Simulation summary

P on Si's site next to a vacancy of Si in alpha-quartz SiO2 (P3221) (net spin 1 μB at charge -2 and 0 μB at charge -3, in a metastable form at charge -3) was studied in HSE (remark: one charge is never the lowest (negative U); an unsure charge correction), where its transition level above valence band (-2/-3) equals 5.35 eV and its transition level below conduction band (-2/-3) equals 2.47 eV.